Calculated properties

With r2SCAN+SOC, we obtain for Zr3Ge3Ta2C2 (Fmmm, #69) (remark: doubtful: the cell and its end members may not have kept one structure) an energy of mixing from Zr3TaC and Ge3TaC in the Pm-3m structure of -130.1 meV/atom.